First-principles data

Li$_6$Cl$_4$IBr (Cmmm)
functional: PBEsol+D3(BJ)
remark: doubtful: the cell and its end members may not have kept one structure
formation energy referenced to the I4/mmm phases of Li$_3$Cl$_2$Br and Li$_3$Cl$_2$I: 5.737 meV/atom